With DFT-PBEsol, we obtain for the (110) surface of zinc zirconium fluoride Zn<sub>2</sub>ZrF<sub>8</sub> (space group C2/m) (11.2 Å thick) a specific surface energy of 0.74 J/m^2. Calculations on Cd<sub>3</sub>Hg<sub>2</sub>S<sub>3</sub>Se<sub>2</sub> (space group Imm2) with DFT-PBEsol yield a ΔH<sub>mix</sub> relative to Cd<sub>3</sub>Hg<sub>2</sub>Se<sub>5</sub> (Imm2) and Cd<sub>3</sub>Hg<sub>2</sub>S<sub>5</sub> (Imm2) of 8.203 meV per atom. Calculations on substitutional iron on the molybdenum site in Mg-Mo-Ir compound MgMoIr<sub>2</sub> (space group P4/mmm) (1 out of 8) with DFT-r2SCAN yield a substitutional energy of 0.73 eV. Calculations on a neutral Nb vacancy (site 2 of 2) in Ti2Nb3CN4 (space group P-6m2) (40-atom cell, from the pure elements) with DFT-r2SCAN yield a formation energy of 3.62 eV. Calculations on the Ta-Mo-Cr compound Ta<sub>3</sub>Mo<sub>4</sub>Cr (space group P4/mmm) with PBEsol+DMFT yield a maximum dynamically screened moment of a d shell in the paramagnetic state of 0.108 μ_B and a max. instantaneous d moment of 1.950 μ_B. With DFT-PBEsol, we obtain for the (001) surface of AsRuSe (space group P2<sub>1</sub>/c) (8.5 Å thick) (remark: doubtful: a missing or small moment may come from starting with too little spin, or none) a work function Φ of 4.88 eV. Calculations on N substituting for O (next to 2 Cd, 1 Mg and 1 Zn) in MgCdZn2O4 (space group Pm) (6.25% N) with HSE06@PBE yield a calculated largest spacing between adjacent energy levels near the Fermi level of 1.800 eV, a calculated HOMO-LUMO energy gap ΔE<sub>HL</sub> of 1.800 eV, a total magnetization of the cell of 1 μ_B and a highest spin moment of any atom of 0.232 μ_B. With SevenNet-0 (machine-learned potential), we obtain for the Cr-W-Pt compound CrW<sub>5</sub>Pt<sub>2</sub> (space group P-4m2) a volume per atom of 15.6 A^3/atom. With rev-vdW-DF2, we obtain for the tantalum niobium sulfide Ta<sub>3</sub>NbS<sub>8</sub> (space group Imm2) an E<sub>form</sub> of -1.21 eV per atom. With HSEsol, we obtain for neutral antisite hafnium on the zinc sublattice (site 1 of 3) in Hf-Pd-Zn compound HfPd<sub>6</sub>Zn<sub>5</sub> (space group Cmmm) (periodic cell with 36 atoms) an electronic density of states near the Fermi level (within about 0.4 eV) of 0.317 states/eV per atom. With MGGAC, we obtain for a neutral copper monovacancy (site 2 of 2) in Ti-Ag-Cu-Al compound Ti<sub>4</sub>AgCu<sub>3</sub>Al<sub>4</sub> (space group Amm2) (periodic cell with 36 atoms) an electronic density of states near the Fermi level (within about 0.4 eV) of 0.544 states/eV per atom, a spin polarization around the Fermi energy of -4.24 %, a total magnetization of the cell of 16.09 μ_B and a highest spin moment of any atom of 1.092 μ_B. With DFT-HSE06, we obtain for the (001) surface of Mn-Ni compound MnNi<sub>2</sub> (space group I4<sub>1</sub>/amd) (5.4 Å thick) (remark: doubtful) a work function Φ of 4.36 eV.